First-principles data

Q: What does PBEsol give for a neutral Ni vacancy (site 2 of 2) in Ni3AgAl4 (space group P4/mmm) (32-atom cell, from the pure elements)?
A: The defect formation energy is 1.21 eV.

Q: What does HSEsol give for the (110) surface of Sc4PdIn3 (space group P4/mmm) (7.0 Å film) (remark: doubtful: it includes the strain energy of another functional's geometry)?
A: The E_surf is 1.24 J m⁻².

Q: What does r2SCAN give for Ni2Ge3O8 (space group #12)?
A: The ΔHf is -1.56 eV per atom.

Q: What does r2SCAN give for the Hf3Rh2PdAl3(10-10) surface (space group #189) (6.2 Å film)?
A: The work function Φ is 4.01 eV.

Task: estimate the r2SCAN+rVV10 result for MgRuNiAl (space group #216).
Answer: DOS within ~0.2 eV of EF 0.359 states/eV per atom and average vF 6.488 10⁵ m/s

Q: What does LAK give for TaIrCu2Ni2 (space group #44) (remark: doubtful: it includes the strain energy of another functional's geometry)?
A: The mixing energy relative to TaIrCu4 and TaIrNi4 in the F-43m structure is 23.11 meV atom⁻¹.

Q: What does r2SCAN give for C substituting for N (next to 3 Hf and 3 Zr) in Hf2ZrN2 (space group R3m) (1 in 14)?
A: The ΔE_sub is 1.70 eV.

Q: What does r2SCAN give for the Sc5IrZn4(101) surface (space group #123) (12.8 Å film)?
A: The work function Φ is 3.49 eV.

Q: What does HISS give for zinc incorporated on the iron sublattice (Zn_Fe) in ordered Sr0.75Ca0.25FeO3 (space group #123) (1 in 8)?
A: The total spin magnetic moment of the cell is 26 μB and the largest on-site spin moment is 3.756 μB.

Task: estimate the PBEsol result for Ca2MgCo2 (space group #12).
Answer: magnetization M 0.28 μB per atom

Q: What does r2SCAN give for the (001) face of Sb2O3 (antimony sesquioxide) (space group #56) (8.1 Å film)?
A: The average nearest-neighbor distance ⟨dNN⟩ is 1.991 Å, the slab thickness d between the centres of the outermost atoms is 7.615 Å and the separation of the closest pair of atoms is 1.951 Å.

Q: What does TM give for lead incorporated on the indium sublattice (Pb_In) (site 7 of 7) in In7P2As4Sb (space group #8) (1 in 21) (remark: doubtful: it includes the strain energy of another functional's geometry)?
A: The ΔE_sub is 1.24 eV.

Task: estimate the r2SCAN result for ZrTi2Ir2RhIn3 (space group Amm2).
Answer: ΔHf -0.64 eV per atom

Q: What does r2SCAN give for the InGa2Te4(101) surface (space group #121) (10.9 Å film)?
A: The electron affinity (EA) is 4.75 eV.

Q: What does PBEsol+DMFT give for the Fe2Ir3Zn(101) surface (space group #123) (5.2 Å film)?
A: The largest paramagnetic-state d-shell local moment at long times is 2.593 μB and the largest unscreened (instantaneous) d-shell local moment is 2.813 μB.

Q: What does HSE06 give for La2Pd4P3 (space group #119) (remark: doubtful: it includes the strain energy of another functional's geometry)?
A: The ΔHf is -1.30 eV per atom.

Q: What does HSE06 give for Sr2Au2Bi (space group P4/mbm)?
A: The DOS within ~0.4 eV of EF is 0.445 states/eV per atom.

Q: What does WC give for ZrIn2Al (space group #139)?
A: The calculated energy gap is 0.00 eV.

Task: estimate the PBEsol result for a neutral zirconium vacancy (V_Zr) (15-fold site) in Zr3AlO (space group #63) (30-atom cell, from the pure elements).
Answer: defect formation energy 2.71 eV

Q: What does r2SCAN give for a neutral nickel antisite on the vanadium site (Ni_V) in Zr2VNi3 (space group #166) (24-atom cell)?
A: The DOS within ~0.4 eV of EF is 1.087 states/eV per atom.

Q: What does PBEsol give for a neutral platinum vacancy (V_Pt) in ordered PtGe0.5Sn0.5 (space group #59) (32-atom cell, from the pure elements)?
A: The defect formation energy is 1.23 eV.

Task: estimate the GAM result for LaYMg5Cd (space group #123).
Answer: DOS within ~0.4 eV of EF 0.671 states/eV per atom and mixing energy relative to LaYCd6 and LaYMg6 in the P4/mmm structure 12.20 meV atom⁻¹

Q: What does rVV10 give for a nanosheet of AgCrP2S6 (silver chromium thiophosphate) (space group #13) (2 layers) (remark: not the ground state)?
A: The ionisation energy is 6.13 eV.

Task: estimate the HSE06 result for Mg6Cd9Bi2Se13 (space group #1) (close pair).
Answer: calculated widest gap in the density of states around EF 1.194 eV and calculated HOMO-LUMO energy gap ΔEHL 1.194 eV

Q: What does mBEEF give for Co2Zr3Ge4 (space group #12) (remark: doubtful: it includes the strain energy of another functional's geometry)?
A: The ΔHf is -0.68 eV per atom.

Task: estimate the r2SCAN+rVV10 result for copper incorporated on the cadmium sublattice (Cu_Cd) in ordered Mg0.75Cd0.25Se (space group #215) (1 in 8) (remark: doubtful: the run may have ended in a false, metastable or unconverged electronic or spin state).
Answer: calculated widest gap in the density of states around EF 2.192 eV and calculated HOMO-LUMO energy gap ΔEHL 0.000 eV

Task: estimate the HSE06 result for a neutral oxygen vacancy (V_O) (site 2 of 7) in BaCuP2O7 (space group #2) (44-atom cell).
Answer: calculated widest gap in the density of states around EF 2.502 eV, calculated HOMO-LUMO energy gap ΔEHL 2.502 eV, total spin magnetic moment of the cell 4 μB and largest on-site spin moment 0.801 μB

Q: What does r2SCAN give for Ti3Ta2C4 (space group #12)?
A: The DOS within ~0.2 eV of EF is 0.304 states/eV per atom.

Task: estimate the r2SCAN result for vanadium incorporated on the chromium sublattice in alpha-TiCr2 (1 in 16).
Answer: DOS within ~0.4 eV of EF 0.628 states/eV per atom

Q: What does HISS give for the Pb3Sn2SeTe4(100) surface (space group #44) (8.9 Å film)?
A: The electron affinity (EA) is 3.79 eV.

Task: estimate the HSE12s result for the (110) surface of Sc2RuCo (space group Fm-3m) (4.4 Å film).
Answer: DOS within ~0.2 eV of EF 0.645 states/eV per atom, spin polarization near EF -36.32 % and largest on-site spin moment 1.940 μB

Q: What does r2SCAN+rVV10 give for the Co2CuSn4(10-11) surface (space group #166) (7.0 Å film)?
A: The E_surf is 1.21 J m⁻².